Cd substituting for In in Ba2InGa3Ge4 in P-4m2 (1 in 4) was studied in PET-MAD-S 1.6 (machine-learned potential), where its energy of substitution equals -0.22 eV.
A substitutional K impurity at the Ba site in Ba3Mg4Zn4 intermetallic in I-42m (substitution level 1/9) was studied in PBEsol, where its energy of substitution equals 0.94 eV.
A substitutional Zn impurity at the Al site (6-fold site) in Y3Ag2Al7 intermetallic in C2/m (substitution level 1/21) was studied in PET-OMat-S (machine-learned potential), where its energy of substitution equals 0.17 eV.
A substitutional Sn impurity at the Ga site in La5Ru3Ga2 intermetallic in I213 (substitution level 1/8) was studied in PBEsol, where its energy of substitution equals -0.18 eV.
Co substituting for Sn in CaSnO3 in R-3 (1 in 8) was studied in r2SCAN+rVV10, where its energy of substitution equals 3.86 eV.
Br substituting for P in zinc-blende BP in F-43m (1 in 27) was studied in SCAN+rVV10, where its energy of substitution equals 5.47 eV.
Within r2SCAN, a substitutional Na impurity at the Ca site in calcium sulphate (CaSO4) in P6422 (substitution level 1/6) is found to have an energy of substitution of 5.89 eV.
A substitutional Ni impurity at the Pb site (site 1 of 2) in lead(II,IV) oxide (Pb3O4) in Pbam (substitution level 1/12) was studied in LAK (remark: doubtful: it includes the strain energy of another functional's geometry), where its energy of substitution equals 1.38 eV.